| Compound | Functional | Remark | Result |
|---|---|---|---|
| amorphous Hf0.66Ti0.28Nb0.06O2.03 | r²SCAN+rVV10 | a learned potential made the glass | density 7.728 g/cm³; Young's modulus 145.287 GPa; mean coordination of the cations 6.192; mean bond length 2.055 Å; formation energy -3.563 eV/atom |
| amorphous SiAlOxNy (Si:Al = 59:41, O:N = 78:22) | a learned potential | - | density 2.655 g/cm³; number density 79.265 atoms/nm³; mean coordination of the cations 4.094 |
| amorphous LaZrOxNy (La:Zr = 60:40, O:N = 95:5) | r²SCAN+rVV10 | a learned potential made the glass | density 5.91 g/cm³ |
| amorphous La0.4Al0.38Ge0.22O1.61 | r²SCAN+rVV10 | a learned potential made the glass | density 4.83 g/cm³ |
| amorphous Sn0.65Ge0.22Zn0.13O1.87 | r²SCAN+rVV10 | a learned potential made the glass | density 5.90 g/cm³ |
| amorphous In0.59Sn0.24Ge0.17O1.705 | r²SCAN+rVV10 | a learned potential made the glass | density 6.457 g/cm³; Young's modulus 112.270 GPa; mean coordination of the cations 5.594; mean bond length 2.090 Å; formation energy -1.775 eV/atom |
| amorphous Co0.47Fe0.13Hf0.13B0.27 | DFT-r2SCAN | a learned potential made the glass | density 9.47 g/cm³ |
| amorphous Fe0.66Nb0.2B0.14 | DFT-r2SCAN | a learned potential made the glass | density 7.74 g/cm³ |
| amorphous Sn0.36In0.34Hf0.3O1.83 | r²SCAN+rVV10 | a learned potential made the glass | density 7.480 g/cm³; Young's modulus 126.486 GPa; mean coordination of the cations 5.981; mean bond length 2.108 Å; formation energy -2.378 eV/atom |
| amorphous Si0.8Ti0.2O2 | r²SCAN+rVV10 | a learned potential made the glass; the cells have voids | density 2.43 g/cm³ |
| amorphous Zn0.69Ga0.22In0.09O1.16 | r²SCAN+rVV10 | a learned potential made the glass | density 5.53 g/cm³ |
| amorphous Nb0.64Ti0.36O2.32 | r²SCAN+rVV10 | a learned potential made the glass | density 4.286 g/cm³; Young's modulus 87.228 GPa; mean coordination of the cations 5.663; mean bond length 1.959 Å; formation energy -2.988 eV/atom |